Q: What does DFT (PBEsol) give for cubic FeBaO3 (+2.4% biaxial strain in the (111) plane)?
A: The calculated band gap Eg is 0.00 eV.

Task: estimate the r2SCAN meta-GGA result for SnAuAg in I4mm.
Answer: ab-plane ρ × λ 10.91 10⁻¹⁶ Ω m², ρλ figure of merit for c-axis transport 15.29 10⁻¹⁶ Ω m² and total-energy difference E − E_F-43m 39.21 meV atom⁻¹